Computed values

* orthorhombic Li2O (010) surface (space group No. 62), film thickness 9.3 Å: optB88-vdW ionization potential 3.9 eV
* rhombohedral K4HgP2 (11-20) surface (space group No. 166), film thickness 5.6 Å: DFT-PBEsol ionization potential 2.1 eV
* trigonal TaTi2O6 (11-20) surface (space group No. 162), film thickness 5.0 Å: DFT-PBEsol ionization potential 4.4 eV
* monoclinic Tl3SeF (010) surface (space group No. 11), film thickness 6.3 Å: DFT-PBEsol ionization potential 4.5 eV
* tetragonal Cs2PbCl2At2 (100) surface (space group No. 139), film thickness 5.7 Å: DFT-PBEsol ionization potential 5.3 eV
* tetragonal ordered Mg0.2Cd0.8Se (100) surface (space group No. 82), film thickness 14.4 Å: DFT (LDA) ionization potential 5.7 eV
* monoclinic LaCO (010) surface (space group No. 12), film thickness 4.0 Å: DFT-PBEsol ionization potential 4.9 eV
* monoclinic AgBO2 (001) surface (space group No. 15), film thickness 3.8 Å: r²SCAN+rVV10 ionization potential 6.5 eV
* Ba2MgSeO6 (space group Fm-3m), (110) surface, 11.2 Å film: DFT-PBEsol ionization potential 5.5 eV
* orthorhombic BiNO4 (space group No. 39), nanosheet, 1-layer slab: HISS+SOC ionization potential 9.9 eV
* Te2SeO7, nanosheet: HISS ionization potential 9.6 eV
* rhombohedral ordered ZnS0.75Te0.25 (11-20) surface (space group No. 160), film thickness 9.8 Å: DFT-PBEsol ionization potential 5.3 eV
* tetragonal InGa2Al2P5 (100) surface (space group No. 119), film thickness 5.9 Å: DFT-HSE06 ionization potential 5.7 eV
* tetragonal Pb5SSe3Te (100) surface (space group No. 107), film thickness 8.7 Å: BLYP ionization potential 4.3 eV
* orthorhombic K3NbSe2Te2 (110) surface (space group No. 42), film thickness 12.1 Å: DFT-HSE06 ionization potential 5.6 eV
* tetragonal Rb2TeCl2Br4 (101) surface (space group No. 87), film thickness 6.1 Å: DFT-PBEsol ionization potential 6.2 eV